Computed values

O at the Σ5 (210)[001] symmetric tilt grain boundary in fcc Cu, interstitially segregated, 3.5 solute atoms per square nanometre by PBEsol + Landauer transport (remark: the same calculation in r2SCAN missed its lab check on pure metals' clean boundaries) => ΔRA relative to the clean boundary 0.45 fΩ m², Sharvin-corrected specific resistance 0.590 fΩ m², mean probability of electron backscattering at the interface 40.6 %, Landauer conductance per unit area 0.6884 ×10¹⁵ S/m²
Ru at the Σ9 (114)[1-10] symmetric tilt grain boundary in bcc Mo, substituting for Mo, 2.37 solute atoms per nm² by r2SCAN + Landauer transport (remark: this method missed its lab check on pure metals' clean boundaries; may not be converged) => ΔRA relative to the clean boundary 0.020 fΩ m², Sharvin-corrected specific resistance 0.911 fΩ m², mean probability of electron backscattering at the interface 52.8 %, Landauer conductance per unit area 0.5798 ×10¹⁵ S/m²